compound  space group  system  method  remark  result
triclinic C4H5NO4Se  P-1, no. 2  -  MACE-MPA-0+D3(BJ) (machine-learned potential)  -  minimum optical phonon frequency ω_min at the Γ point (imaginary modes negative) 47.69 cm⁻¹
monoclinic Ag2ZnSiSe2Te2  C2, no. 5  -  PET-OMAD-S+D3(BJ) (machine-learned potential)  -  minimum optical phonon frequency ω_min at the Γ point (imaginary modes negative) 32.90 cm⁻¹
orthorhombic Ga5ScN6  Pmm2, no. 25  -  GFN1-xTB (tight binding)  -  minimum optical phonon frequency ω_min at the Γ point (imaginary modes negative) 63.64 cm⁻¹
monoclinic Cr2Ta2C3  C2/m, no. 12  -  HSE06  -  minimum optical phonon frequency ω_min at the Γ point (imaginary modes negative) 139.7 cm⁻¹
monoclinic ordered SnHg0.5Zn0.5S2  Cm, no. 8  -  MACE-MPA-0 (machine-learned potential)  -  minimum optical phonon frequency ω_min at the Γ point (imaginary modes negative) 33.16 cm⁻¹
tetragonal BeAl2SiN4  I-42m, no. 121  -  PBEsol  -  minimum optical phonon frequency ω_min at the Γ point (imaginary modes negative) 368.0 cm⁻¹; relative permittivity ε_r (electronic contribution, averaged over directions) 4.621; direction-averaged n(0) 2.150; optical birefringence (extraordinary minus ordinary) 0.000
alpha-lithium nitride  -  under biaxial strain of +1% in the (0001) plane  PBEsol  doubtful: two programs disagree under PBEsol  minimum optical phonon frequency ω_min at the Γ point (imaginary modes negative) -63.99 cm⁻¹
CdS  P63mc  -  PBEsol  -  minimum optical phonon frequency ω_min at the Γ point (imaginary modes negative) 29.79 cm⁻¹
tetragonal Cu4AgAl5  P4/mmm, no. 123  -  r2SCAN  -  minimum optical phonon frequency ω_min at the Γ point (imaginary modes negative) 31.97 cm⁻¹
Cu3IrAl8  Pm-3m  -  PBEsol  -  minimum optical phonon frequency ω_min at the Γ point (imaginary modes negative) 131.7 cm⁻¹
cubic Ca2ZnGe  Fm-3m, no. 225  -  PBEsol  -  minimum optical phonon frequency ω_min at the Γ point (imaginary modes negative) 96.59 cm⁻¹
tetragonal CoNi6Sb  P4/mmm, no. 123  -  PET-OMat-S (machine-learned potential)  -  minimum optical phonon frequency ω_min at the Γ point (imaginary modes negative) 108.9 cm⁻¹
trigonal Ba3P2O2Se6  P-3m1, no. 164  -  MACE-MPA-0 (machine-learned potential)  -  minimum optical phonon frequency ω_min at the Γ point (imaginary modes negative) -31.84 cm⁻¹
trigonal Mn3Co3Ni4  P3m1, no. 156  -  MACE-MPA-0 (machine-learned potential)  -  minimum optical phonon frequency ω_min at the Γ point (imaginary modes negative) 43.50 cm⁻¹
orthorhombic V5CuC2  Immm, no. 71  -  PET-MAD-S 1.6 (machine-learned potential)  -  minimum optical phonon frequency ω_min at the Γ point (imaginary modes negative) 122.8 cm⁻¹
tetragonal AgCu2PO4  I-42m, no. 121  -  MACE-MPA-0 (machine-learned potential)  -  minimum optical phonon frequency ω_min at the Γ point (imaginary modes negative) -49.59 cm⁻¹
MgZrCu  P4/nmm  -  PBEsol  -  minimum optical phonon frequency ω_min at the Γ point (imaginary modes negative) 94.73 cm⁻¹
tetragonal Cu2CoPbSe4  I-42m, no. 121  -  PET-OMat-S (machine-learned potential)  -  minimum optical phonon frequency ω_min at the Γ point (imaginary modes negative) 47.78 cm⁻¹
Y2Ni3  Cmce  -  PBEsol  -  minimum optical phonon frequency ω_min at the Γ point (imaginary modes negative) 70.61 cm⁻¹
hexagonal GdPdGa  P-62m, no. 189  -  r2SCAN  -  minimum optical phonon frequency ω_min at the Γ point (imaginary modes negative) 75.62 cm⁻¹
hexagonal ordered Hf0.5Zr0.5  P-6m2, no. 187  (0001) biaxial strain, ε_∥ = +3%, ε_⊥ = 0  r2SCAN  -  minimum optical phonon frequency ω_min at the Γ point (imaginary modes negative) 96.56 cm⁻¹
orthorhombic Cu2CdSiO4  Ama2, no. 40  -  PBEsol  -  minimum optical phonon frequency ω_min at the Γ point (imaginary modes negative) -32.32 cm⁻¹
orthorhombic FePt2Pd  Pmmm, no. 47  -  HSE06  -  minimum optical phonon frequency ω_min at the Γ point (imaginary modes negative) 80.61 cm⁻¹
hexagonal Rh3Co  P6_3/mmc, no. 194  -  PET-OMat-S (machine-learned potential)  -  minimum optical phonon frequency ω_min at the Γ point (imaginary modes negative) 86.13 cm⁻¹
tetragonal MnCo2Pd9  P4/mmm, no. 123  -  r2SCAN  -  minimum optical phonon frequency ω_min at the Γ point (imaginary modes negative) 69.63 cm⁻¹
tetragonal Ta5V2  I4/mmm, no. 139  -  PET-OMAD-S (machine-learned potential)  -  minimum optical phonon frequency ω_min at the Γ point (imaginary modes negative) 30.45 cm⁻¹
trigonal CaYCu2Sn2  P-3m1, no. 164  -  PET-MAD-S 1.6 (machine-learned potential)  -  minimum optical phonon frequency ω_min at the Γ point (imaginary modes negative) -46.96 cm⁻¹
orthorhombic AuCuSe  Cmcm, no. 63  -  MACE-MPA-0 (machine-learned potential)  -  minimum optical phonon frequency ω_min at the Γ point (imaginary modes negative) 38.17 cm⁻¹
BaSrNiVO6  F-43m  -  PET-OMat-S (machine-learned potential)  -  minimum optical phonon frequency ω_min at the Γ point (imaginary modes negative) -55.99 cm⁻¹
tetragonal YTaPb  P4/nmm, no. 129  -  PBEsol  -  minimum optical phonon frequency ω_min at the Γ point (imaginary modes negative) 60.79 cm⁻¹
Rb2TiBr4I2  C2/m  -  PET-OMat-S (machine-learned potential)  -  minimum optical phonon frequency ω_min at the Γ point (imaginary modes negative) 11.99 cm⁻¹
B2NSb  -  sheet  PBEsol  -  minimum optical phonon frequency ω_min at the Γ point (imaginary modes negative) 115.1 cm⁻¹